{"formula": "rhombohedral ReLi2O3", "sg": "R-3c", "xc": "hybrid DFT (HSE06)", "density of electronic states g(E) within roughly 0.4 eV on either side of the Fermi level [states/eV per atom]": 0.003, "largest single-site spin moment (m_max) [μ_B]": 1.828}
{"formula": "tetragonal Sn2Ni4Ca", "sg": "I4/mcm", "xc": "DFT (r2SCAN)", "unit-cell parameter a [Å]": 7.642, "lattice parameter c [Å]": 7.789}